DFT results

When gaseous Mo(allyl)(CO)⁺ (quintet, cation of: (allyl)(carbonyl)molybdenum) is calculated with PBE0-D3(BJ)//ωB97X-D3(BJ) (remark: the singlet is spin-contaminated, so the true gap may differ much; a ground state's spin is unsure), the electronic energy difference (singlet minus quintet) is 0.30 eV. When gaseous Ru(dmae)⁻ (quintet, anion of: (2-dimethylaminoethoxo)ruthenium) is calculated with B2GP-PLYP-D3(BJ)//ωB97X-D3(BJ) (remark: the singlet is spin-contaminated, so the true gap may differ much), the electronic energy difference (singlet minus quintet) is 0.45 eV. When gaseous RuF3(NH2) (name: amidotrifluororuthenium) is calculated with B2GP-PLYP-D3(BJ)//ωB97X-D3(BJ) (remark: a ground state's spin is unsure), the electronic energy difference (singlet minus quintet) is 0.04 eV and the electronic energy of the S = 1 state relative to the S = 2 state is 0.31 eV. We ran PBE0-D3(BJ)//ωB97X-D3(BJ) on gaseous RuH2Cl⁺ (quintet, rearranged, cation of: chlorodihydridoruthenium) (remark: the singlet is spin-contaminated, so the true gap may differ much; a ground state's spin is unsure) and found that its electronic energy difference (singlet minus quintet) is 0.55 eV. We ran ωB97M-V//ωB97X-D3(BJ) on gaseous MoCpH2⁻ (quintet, anion of: (cyclopentadienyl)dihydridomolybdenum) (remark: the singlet is spin-contaminated, so the true gap may differ much) and found that its electronic energy difference (singlet minus quintet) is 0.34 eV. We ran ωB97M-V//ωB97X-D3(BJ) on gaseous WFCl2⁻ (quintet, anion of: dichlorofluorotungsten) (remark: the singlet is spin-contaminated, so the true gap may differ much; a ground state's spin is unsure) and found that its electronic energy difference (singlet minus quintet) is 0.43 eV. When gaseous RuF3(OH) (name: trifluoro(hydroxo)ruthenium) is calculated with PBE0-D3(BJ)//ωB97X-D3(BJ) (remark: a ground state's spin is unsure), the electronic energy difference (singlet minus quintet) is 0.44 eV and the electronic energy of the S = 1 state relative to the S = 2 state is 0.39 eV. When gaseous MoMe3⁻ (quintet, anion of: trimethylmolybdenum) is calculated with ωB97M-V//ωB97X-D3(BJ) (remark: the singlet is spin-contaminated, so the true gap may differ much; a ground state's spin is unsure), the electronic energy difference (singlet minus quintet) is 0.53 eV. When gaseous MoMe(CO)⁻ (quintet, anion of: carbonyl(methyl)molybdenum) is calculated with B2GP-PLYP-D3(BJ)//ωB97X-D3(BJ) (remark: the singlet is spin-contaminated, so the true gap may differ much; a ground state's spin is unsure), the electronic energy difference (singlet minus quintet) is -0.27 eV. When gaseous RuH⁺ (quintet, cation of: ruthenium monohydride) is calculated with r2SCAN-D4//ωB97X-D3(BJ) (remark: the singlet is spin-contaminated, so the true gap may differ much; a ground state's spin is unsure), the electronic energy difference (singlet minus quintet) is 0.47 eV. We ran PBE0-D3(BJ)//ωB97X-D3(BJ) on gaseous IrClBr⁺ (quintet, cation of: bromochloroiridium) (remark: the singlet is spin-contaminated, so the true gap may differ much; a ground state's spin is unsure) and found that its electronic energy difference (singlet minus quintet) is 0.46 eV. We ran r2SCAN-D4//ωB97X-D3(BJ) on gaseous W(CO)(N2) (name: carbonyl(dinitrogen)tungsten) (remark: the singlet is spin-contaminated, so the true gap may differ much; a ground state's spin is unsure) and found that its electronic energy difference (singlet minus quintet) is 0.40 eV. When gaseous Ru(OMe)⁺ (quintet, cation of: methoxoruthenium) is calculated with r2SCAN-D4//ωB97X-D3(BJ) (remark: the singlet is spin-contaminated, so the true gap may differ much), the electronic energy difference (singlet minus quintet) is 0.69 eV. When gaseous MoBr2(CO) (name: dibromo(carbonyl)molybdenum) is calculated with PBE0-D3(BJ)//ωB97X-D3(BJ) (remark: the singlet is spin-contaminated, so the true gap may differ much), the electronic energy difference (singlet minus quintet) is 0.36 eV. When gaseous RuMe⁺ (quintet, cation of: methylruthenium) is calculated with r2SCAN-D4//ωB97X-D3(BJ) (remark: the singlet is spin-contaminated, so the true gap may differ much; a ground state's spin is unsure), the electronic energy difference (singlet minus quintet) is 0.79 eV. When gaseous OsF4 (name: osmium tetrafluoride) is calculated with ωB97M-V//ωB97X-D3(BJ) (remark: the singlet is spin-contaminated, so the true gap may differ much; a ground state's spin is unsure), the electronic energy difference (singlet minus quintet) is 0.42 eV.